Task: estimate the PBEsol result for the (001) surface of Ba2CuP2O8 (C2/m) (6.6 Å film) (remark: not the ground state).
Answer: surface formation energy 0.32 J/m^2

Q: What does PBEsol give for a neutral S-on-Se antisite defect (S_Se) (site 3 of 4) in SnGe2SSe2 (P1) (36-atom cell, from the pure elements)?
A: The energy of formation is -0.06 eV.

Task: estimate the DD-RSH-CAM result for W-site Ta (Ta_W) in Sr2CaWN4 (Pmn21) (1 in 4).
Answer: calculated max. energy gap near E_F 1.893 eV, calculated HOMO-LUMO gap 1.794 eV, net μ_spin per cell 1 μB and largest local magnetic moment (spin contribution) 0.518 μB

Task: estimate the r2SCAN result for a bismuth dopant on an iridium site in Nb3Ir (No. 223) (1-in-8 replacement).
Answer: length of lattice vector a 5.175 angstrom, mean distance between the dopant and its 12 nearest neighbours 2.959 angstrom and lattice volume change on a per-atom basis 1.481 %

Q: What does PBE0 give for Ti2Fe3Sb2 (R3m)?
A: The calculated max. energy gap near E_F is 2.437 eV and the calculated HOMO-LUMO gap is 2.437 eV.

Task: estimate the HSEsol result for the (110) surface of V4MnAl (P4/mmm) (4.2 Å film).
Answer: density of states N(E) averaged over approximately E_F ± 0.2 eV 0.944 states/eV per atom

Task: estimate the r2SCAN result for the (010) surface of V3C (Pnma) (9.8 Å film).
Answer: surface formation energy 3.23 J/m^2

Task: estimate the r2SCAN result for SrAgO2 (C2/m).
Answer: calculated minimum direct energy gap 0.975 eV